Simulation summary

Calculations on BiNi2InO6 in R3, #146 with r2SCAN+U yield a net moment of 0.0 μB per atom. With r2SCAN+rVV10, we obtain for In3Se2S2 in Cm, #8 a net moment of 0.0 μB per atom. Calculations on BaW2O6 in Cmcm with r2SCANh yield a net moment of 0.0 μB per atom. With r2SCAN+rVV10, we obtain for Cs2AgTaS4 in Fddd, #70 a net moment of 0.0 μB per atom. Calculations on MgNiGa4 in Cmcm, #63 with DFT (r2SCAN) yield a net moment of 0.0 μB per atom. With DFT (r2SCAN), we obtain for In3Se4 in Fd-3m a net moment of 0.0 μB per atom. With r2SCAN+rVV10, we obtain for AuSbS in Pnma a net moment of 0.0 μB per atom. With r2SCAN+rVV10, we obtain for Al2SiTe in Pna21 a net moment of 0.0 μB per atom. With r2SCAN+D4, we obtain for GeAs2Te4 in R-3m, #166 a net moment of 0.0 μB per atom. With r2SCAN+rVV10, we obtain for PbY5Te4 in Immm a net moment of 0.0 μB per atom. Calculations on La2Pd15Cd2 in R-3m, #166 with DFT (r2SCAN) yield a net moment of 0.0 μB per atom. With DFT (r2SCAN), we obtain for SnP4O12 in Pbcn, #60 a net moment of 0.0 μB per atom. With DFT (r2SCAN), we obtain for Ca3(BO3)2 in Pnnm, #58 a net moment of 0.0 μB per atom. Calculations on Sc4PtCd in F-43m, #216 with DFT (r2SCAN) yield a net moment of 0.2 μB per atom. With DFT (r2SCAN), we obtain for CaGa4 in I4/mmm, #139 a net moment of 0.0 μB per atom. With DFT (r2SCAN), we obtain for antiperovskite Li3OBr in Pm-3m a net moment of 0.0 μB per atom.